Computed values

the single-electron reduction [WF₅(OH)] → [WF₅(OH)]⁻ in aqueous solution was studied in LC-ωPBE-D3(BJ)/SMD//B3LYP-D4 with no outer waters and a literature proton hydration energy (remark: the same calculation in ωB97M-V/SMD missed its lab check; the method's mean absolute error on like measurements is 0.44 V), where its E⁰ vs. standard hydrogen electrode equals 0.57 V.
Within PBE0-D3(BJ)/SMD//B3LYP-D4 with 12 explicit outer waters, the aqueous redox couple [Cu(C₆H₅O)(H₂O)₅]⁺/[Cu(C₆H₅O)(H₂O)₂], written as [Cu(C₆H₅O)(H₂O)₅]⁺ + e⁻ ⇌ [Cu(C₆H₅O)(H₂O)₂] + 3 H₂O (ligand, in any protonation state: phenolate) (remark: the method's mean absolute error on like measurements is 0.19 V) is found to have an E⁰ vs. standard hydrogen electrode of 0.27 V.